PBEsol ΔSCF on r2SCAN geometries run on 2H-WSe2, Mo_W-V_Se complex, 2H polytype, at the measured lattice, charge 0, atom: W with 5 Se at 2.49 to 2.53 Å and 1 Mo at 3.09 Å, 2.5 Å from the defect (remark: such values missed their lab check, which had only other elements) finished: core-level W 4f binding-energy shift (relative to the perfect crystal) = -0.02 eV